Computed values

| Formula | Space group | Case | Method | Remark | Result | lab value |
|---|---|---|---|---|---|---|
| PbMgS2 | R3m, #160 | in the PbCdS2 lattice | DFT-PBE | - | CBM effective mass 0.81 m0 | - |
| MgTiO3 | C2/m | - | DFT-PBEsol | doubtful | CBM effective mass 5.03 m0 | - |
| GeZn4O5 | R3m, #160 | - | DFT (r2SCAN) | - | cell volume per atom 13 Å³ per atom | - |
| rhombohedral barium metatitanate | - | (0001) biaxial strain, ε∥ = +4.5%, ε⊥ = 0 | rigid-ion Morse (force field) | doubtful | total energy per atom referenced to zero strain 58.80 meV atom⁻¹; average in-plane stress (σxx + σyy)/2 (tensile > 0) 14.68 GPa | - |
| CrMoO6 | - | sheet | rSCAN | - | directionally averaged hole effective mass (harmonic mean) 1.181 m0 | - |
| rutile FeF2 | P42/mnm | -1% biaxial strain in the (001) plane | DFT-PBEsol | - | magnetization M 0.0 μB per atom | FeF2 (amorphous): saturation moment per atom = 1.3 μB (film, approximate; saturated at high field, below 21 K, magnetization) |
| ordered Sn0.5Ge0.4Si0.1 | Cm, #8 | - | PET-OMat-S (machine-learned potential) | - | modulus of rigidity (Hill average) 28.69 GPa; VRH-averaged elastic modulus E 71.06 GPa; Poisson's ratio (Voigt–Reuss–Hill average) 0.238; estimated Vickers hardness (empirical correlation) 4.333 GPa; vL (polycrystal) 4.024 km/s; polycrystalline transverse sound velocity 2.358 km/s | - |
| ordered Zr0.5Hf0.5O2 | P21/c, #14 | -2.25% uniaxial strain parallel to [001] | MACE-MPA-0+D3(BJ) (machine-learned potential) | - | total energy per atom referenced to zero strain 3.365 meV atom⁻¹; tension-positive uniaxial stress -3.599 GPa | - |